First-principles data

Ba4SeTe3 (Pmmm), neutral Ba vacancy (site 3 of 3), 32-atom cell, from the pure elements
functional: r²SCAN
ΔEf: 6.87 eV

BiSrAsO₅ (P1̄), V_As⁰ center, 32-atom cell, from the pure elements
functional: PET-OMat-S+D3(BJ) (machine-learned potential)
ΔEf: 7.46 eV